Computed values

DFT-r2SCAN predicts that C on N's site with added H near the interface of pseudomorphic Al0.25Ga0.75N on GaN(0001) (3.6 Å into the Al0.25Ga0.75N from interface 1, the Ga face, (0001), of GaN against Al0.25Ga0.75N) (remark: one site in one model; not checked against measurements) has a binding energy (positive if bound) relative to interstitial H 5.0 Å into the Al0.25Ga0.75N (Fermi level at the VBM of GaN) of 0.92 eV, a binding energy (positive if bound) relative to interstitial H 5.0 Å into the Al0.25Ga0.75N (Fermi level at mid-gap of GaN) of 1.38 eV and a binding energy (positive if bound) relative to interstitial H 5.0 Å into the Al0.25Ga0.75N (Fermi level at the CBM of GaN) of 1.09 eV.